First-principles data

According to r2SCAN, La3LuO6 (#12) has a calculated band gap of 3.9 eV.
According to r2SCAN, KClO3 (#217) has an electronic permittivity by r2SCAN of 2.17.
At the r2SCAN+U level, CaCu3O4 (#10) shows a volume of 11 Å³/atom.
At the r2SCAN level, Na4CdOF4 (#139) shows a volume of 12 Å³/atom.